DFT results

- dissociative ionization of gas-phase NiBr₂ by electron impact to give NiBr⁺ + Br + 2e⁻: CCSD(T)//ωB97X-D3(BJ) (remark: not checked against measurements; a ground state's spin is unsure) thermochemical threshold Eth(0 K) 12.26 eV
- the gas-phase dissociative ionization e⁻ + Sb(OH)2 → Sb(OH) + OH⁺ + 2 e⁻: r2SCAN-D4//ωB97X-D3(BJ) (remark: not checked against measurements) thermochemical threshold Eth(0 K) 16.33 eV